Simulation summary

Al2 C3 Th2(010) surface (#58), 11.5 Å film by hybrid DFT (HSE06) -> D(E) averaged from about 0.2 eV below to about 0.2 eV above E$_{F}$ 0.119 states/eV per atom